SrZnGa2 (Cmcm), (001) surface, 6.7 Å film by optPBE-vdW -> work function 2.80 eV
rhombohedral MnFeNi$_2$ (R3m, rhombohedral), (11$\bar{2}$0) slab, 6.1 Å thick layer by r2SCAN (remark: doubtful) -> work function 3.98 eV
K2Ni3S4 (Fddd), (010) surface, 5.0 Å film by PBEsol -> work function 3.57 eV
Zr$_2$PbC MAX phase, (11$\bar{2}$0) slab, 8.4 Å thick layer by r2SCAN -> work function 3.49 eV